low-density a-InGaZnO<sub>4</sub> model with ρ = 5.53 g·cm⁻³, O atom (bonded to 2 Ga and 1 Zn; 3.62 Å from the defect) at an O vacancy (charge +2; the missing O was bonded to 2 Ga and 2 Zn; nearest metals Zn at 2.1 Å, Ga at 2.3 Å, Ga at 2.4 Å, Zn at 2.4 Å and Ga at 2.9 Å) | r2SCAN (remark: such values missed their lab check; a learned potential made the glass) | C_Q(¹⁷O): 4.76 MHz | EFG asymmetry parameter η: 0.56